DFT results

Formula; Case; Theory; Hirshfeld atomic charge of each Cu [e]; Hirshfeld charge on each N,N'-diisopropylacetamidinato ligand [e]
gaseous [Cu(iPr-amd)]2; name: (N,N'-diisopropylacetamidinato)copper dimer; ωB97X-D3(BJ); 0.28; -0.28